Computed values

Rb2CaCdF6 [Fm-3m], Hg_Cd, 1 of 4 replaced; LDA (remark: doubtful: it includes the strain energy of another functional's geometry); substitution energy 2.4 eV
MgVO3 [Cmcm], Al substituting for Mg, 1 in 6; GGA-PBEsol; substitution energy 0.9 eV
Sc2CrSbO8 [Cmmm], Ca_Sc, 1 of 8 replaced; N12 (remark: doubtful: it includes the strain energy of another functional's geometry); substitution energy 3.7 eV
antiperovskite Sr3SnO, Ca_Sr, 1 of 24 replaced; r²SCAN; substitution energy 0.0 eV
HfNi2Si2 [I4/mmm], Sb_Hf, 1 of 5 replaced; MACE-MPA-0 (machine-learned potential); substitution energy 4.0 eV
Nb2WCN2 [P-6m2], S_N, 1 of 8 replaced; HSE06; substitution energy 2.1 eV
beta-Mg2Si, Ca_Mg, 1 of 16 replaced; GGA-PBEsol; substitution energy -0.3 eV
2H-SiC [P63mc], vanadium atom occupying a Si lattice site, 1 of 18 replaced; GGA-PBEsol; substitution energy 2.4 eV